Computed values

| Crystal | System | Functional | Remark | Result |
|---|---|---|---|---|
| one H2 molecule on free-standing graphene with a 16-atom hole (four rings, fused as in pyrene) whose 10 rim atoms are replaced by O | transition-state structure for through-plane transport | r²SCAN+rVV10 | within the noise | 2nd highest harmonic wavenumber of the guest with the sheet frozen 94 cm-1; fixed-sheet ν̃_harm of the 3rd highest guest mode 55 cm-1 |
| one Cl atom on free-standing pristine graphene | where it lands | r²SCAN+rVV10 | within the noise | harmonic wavenumber ν̃ of the highest-frequency guest mode (rigid membrane) 80 cm-1; 2nd highest harmonic wavenumber of the guest with the sheet frozen 13 cm-1; ν̃ of the 3rd highest guest mode (rigid sheet, harmonic, imaginary as negative) -18 cm-1 |
| single nitrogen atom on a suspended graphene membrane with one six-membered ring removed and the 6 pore-rim atoms replaced by oxygen | in its as-landed position | r²SCAN+rVV10 | - | harmonic wavenumber ν̃ of the highest-frequency guest mode (rigid membrane) 1056 cm-1; 2nd highest harmonic wavenumber of the guest with the sheet frozen 782 cm-1; fixed-sheet ν̃_harm of the 3rd highest guest mode 437 cm-1 |
| one Si atom on free-standing monolayer h-BN with a single B vacancy | where it lands | r²SCAN+rVV10 | - | harmonic wavenumber ν̃ of the highest-frequency guest mode (rigid membrane) 613 cm-1; 2nd highest harmonic wavenumber of the guest with the sheet frozen 612 cm-1; fixed-sheet ν̃_harm of the 3rd highest guest mode 446 cm-1 |
| one Br atom on free-standing graphene with a four-atom hole (one C and its three neighbours) whose 6 rim atoms each carry one H | transition-state structure for through-plane transport | r²SCAN+rVV10 | within the noise | fixed-sheet ν̃_harm of the 3rd highest guest mode 44 cm-1 |